Calculated properties

| Formula | Symmetry | Theory | Result |
|---|---|---|---|
| HfZn₂In | P4/mmm, tetragonal | r2SCAN | N(E_F) 0.30 per eV per atom |
| HfTaMn₄ | P-6m2, hexagonal | r2SCAN | volume 15 Å³/atom |
| C₇H₇N₃O₂S | P-1, triclinic | r²SCAN+rVV10 | calculated min. direct gap 1.91 eV |
| MgRh3Si7 | R-3c | r2SCAN | 11 component of the elastic stiffness tensor in Voigt notation 260 GPa; 12 component of the elastic stiffness tensor in Voigt notation 111 GPa; 13 component of the elastic stiffness tensor in Voigt notation 105 GPa; 33 component of the elastic stiffness tensor in Voigt notation 278 GPa; 44 component of the elastic stiffness tensor in Voigt notation 68.0 GPa; 14 component of the elastic stiffness tensor in Voigt notation -4.9 GPa |
| Li2TlAsS4 | I-42m | r2SCAN | volume 23 Å³/atom |
| Gd₃Os | Pnma, orthorhombic | r2SCAN | largest magnetic moment from the spin density integrated over an atomic sphere 7.16 Bohr magnetons; energy change from the most favourable altermagnetic order to the most favourable competing order -11 meV per magnetic atom |
| Ca₂Rh₄Ga₃Sn | P-4m2, tetragonal | r2SCAN | calculated energy band gap 0.0 eV |
| Na₂LiGaBr₄ | Imma, orthorhombic | r²SCAN with spin–orbit coupling | spin splitting of the valence band 0.00 meV; α (VB spin splitting) 0.00 eV Å; spin-splitting energy ΔE (CB) 0.00 meV; linear spin-splitting coefficient of the conduction band 0.00 eV Å |
| ScGaAl | Immm, orthorhombic | r2SCAN | volume 18 Å³/atom |
| NbPdAu₂ | P4/mmm, tetragonal | r2SCAN | volume 17 Å³/atom |
| BaMg2Au3 | Cmcm | r2SCAN | average partial charge on barium by Bader partitioning 1.36 e; average partial charge on magnesium by Bader partitioning 1.54 e; average partial charge on gold by Bader partitioning -1.48 e |
| HfNbSb | Pnma, orthorhombic | r2SCAN | volume 21 Å³/atom |